Simulation summary

| compound | system | functional | remark | result |
|---|---|---|---|---|
| a Si vacancy near the interface of SiO2 on Si(001) (model 3) | 0.5 Å into the Si from interface 1, at a site bonded to 4 Si | HISS | one site in one model; shallow levels aren't counted; includes a wider rearrangement of the stack | stable charge state throughout the Si band gap 0.00 e |
| HfF4(100) with one added HfF4 unit | reaction Hf(Me2amd)2* + 2 F* → HfF2(Me2amd)2(g) (Me2amd = N,N'-dimethylacetamidinate) at the added Hf atom (originally bonded to 6 F), 1.52 nm² cell | HSE06-D3(BJ)//r²SCAN+rVV10 | not checked against measurements | ΔE_des of the etch product 3.01 eV |
| diffusion of the pair of substitutional Cu and a vacancy on Rh sites along the Σ5 (310)[001] symmetric tilt grain boundary in CsCl-type RhAl | - | PBEsol | not checked against measurements | defect segregation energy with respect to bulk RhAl (negative = bound) -1.34 eV |
| reaction Mo(CH2CHCH2)Cp(CO)2* → Mo(cyclo[CCHCHCHCH])(CH2CHCH2)(CO)2* + H* on Mo(321) precovered with 6.6 CO per nm² | simulation cell of 1.67 nm² in the surface plane | RPBE//rev-vdW-DF2 | the barrier may be far too high, as the path may not begin at the reactant's lowest pose; the barrier may be too low, as DFT didn't follow the whole path; the clean surface was searched harder than the layer | ΔEa,app (covered − clean), with gas-phase reference states 2.27 eV |